DFT results

compound; case; functional; remark; electron optical effective mass [m₀]; ħω_p [eV]
P63mc ZnO containing 2.6×10²¹ cm⁻³ of Bi_Zn substitutional defects (6.25% of Zn sites); without spin-orbit coupling, periodic arrangement of neutral dopant atoms, undoped bulk r2SCAN cell dimensions; LAK on r2SCAN geometries; "the same calculation in HSE06 missed its lab check; the mass is rough, as the band is strongly mixed"; 0.749; 2.21